Simulation summary

Crystal & Space group & System & Method & Remark & Site spin magnetisation (Voronoi-cell integration) [electrons] \\
\hline
monoclinic HfO$_2$ & P2$_1$/c & molybdenum at an interstitial site (Mo$_\text{i}$), charge +2, spin 1, about Ci symmetry, nucleus: Hf with 7 O at 2.05 to 2.30 Å and 1 Mo at 2.56 Å, 2.56 Å from the atom with the most spin, mean of 2 alike & r2SCAN on HSE06 geometries & the ground state is unsure & -0.017 \\
3C-SiC & F$\bar{4}$3m & silicon–carbon divacancy (V$_\text{Si}$–V$_\text{C}$), 3C polytype, charge 0, spin 1, about C3v symmetry, nucleus: C with 3 Si at 1.83 Å, with the most spin, mean of 3 alike & r2SCAN on HSE06 geometries & - & 0.527 \\
Si & - & substitutional technetium atom (Tc$_\text{Si}$), charge +1, spin 1, about Td symmetry, nucleus: Si with 3 Si at 2.36 Å and 1 Tc at 2.42 Å, 2.42 Å from the atom with the most spin, mean of 4 alike & r2SCAN on HSE06 geometries & not fully relaxed & -0.015 \\